DFT results

According to LDA+SOC, the (111) surface of Cs2WBr6 (Fm-3m) (18.3 Å film) has a work function of 4.35 eV.
According to r2SCAN+rVV10, the (100) ScNiC2 surface (P4/nmm, No. 129) (8.3 Å slab) has a work function of 3.82 eV.
According to DFT-r2SCAN, the (010) Ni3Sn2Sb2 surface (Cm, No. 8) (4.0 Å slab) has a work function of 4.60 eV.
At the HSE06+D3(BJ) level, a two-dimensional crystal of SbP (P-1, No. 2) (4-layer stack) (remark: doubtful) shows a work function of 4.51 eV.
At the DFT-r2SCAN level, the (111) surface of Ta2Co6B (Fm-3m) (12.7 Å film) (remark: doubtful) shows a work function of 5.26 eV.
According to DFT-PBEsol, the (110) Ti2RuRh surface (Fm-3m, No. 225) (10.8 Å slab) has a work function of 4.52 eV.
According to DFT-PBEsol, a (11-20) film of NbRuCo (about 8 Å thick, with Cu for the outermost Co) has a work function of 4.97 eV.
According to DFT-PBEsol, a (11-20) film of Au2InSn (about 8 Å thick (on the ordered crystal's own axes), with Ag for the outermost In) has a work function of 4.49 eV.